1. Sr3CrF8 (Pmmm): r²SCAN+U enthalpy of formation -3.8 eV atom⁻¹
2. tetragonal Ru2SrO4 (I4_1/amd): PET-MAD, harmonic, on a structure that the potential relaxed and DFT didn't minimum optical mode frequency at Γ from a machine-learning force field (MLFF, imaginary modes negative) 107 1/cm, ML-potential frequency of the top Gamma-point phonon excluding the LO shift 626 1/cm, MLIP-predicted frequency of the softest cell-doubling mode (negative for an unstable mode) 60 1/cm, imaginary soft-mode frequency from an ML potential (most negative value, 0 if none) 0 1/cm, highest phonon frequency from a machine-learned interatomic potential 627 1/cm, average vibrational frequency calculated with a machine-learned force field 321 1/cm
3. ThFeAsN (P4/nmm): r2SCAN average volume per atom 18 Å³/atom
4. tetragonal InScBa3N4 (P4/nmm): r2SCAN average volume per atom 21 Å³/atom